When an O atom (of a hydroxyl; neighbours Zn at 2.04 Å (which has 4 O), Zn at 2.05 Å (4 O), In at 2.14 Å (5 O); H at 0.979 Å; 0.98 Å from the defect) at interstitial H (charge +1; as a hydroxyl; nearest metals In at 2.5 Å, Zn at 2.5 Å, Zn at 2.6 Å, Zn at 2.8 Å and Zn at 2.8 Å) in amorphous In-Zn oxide (In:Zn = 1:5) (1 eV broadening, energy scale calibrated to ZnO's measured peak) is calculated with LAK with a full core hole on r²SCAN geometries (remark: not checked against measurements; a learned potential made the glass; includes a lasting rearrangement of the glass), the O K-edge absorption cross section at the 1st of 2 peaks is 0.97 Mb and the X-ray absorption cross-section σ at the 2nd of 2 O K-edge peaks is 1.64 Mb.

We ran r²SCAN with half a core hole on an O atom (of a hydroxyl; neighbours Ga at 1.95 Å (which has 4 O), In at 2.20 Å (5 O), In at 2.35 Å (6 O); H at 0.990 Å; 0.99 Å from the defect) at interstitial H (charge +1; as a hydroxyl; nearest metals Ga at 2.4 Å, In at 2.5 Å, In at 2.8 Å, In at 2.9 Å and In at 3.0 Å) in amorphous In-Ga-Zn-O (In:Ga:Zn = 3:2:1) (broadening = 1 eV, energy calibrated to expt. ZnO peak) (remark: not checked against measurements; a learned potential made the glass) and found that its absorption cross-section at the only O K-edge peak is 1.31 Mb.